1. diffusion of host Ti atoms along the [1-210](10-11) STGB of HCP titanium: r2SCAN meta-GGA (remark: this method missed its lab check; not relaxed in its magnetic state) migration activation energy of Ti monovacancies along [10-1-2] 1.23 eV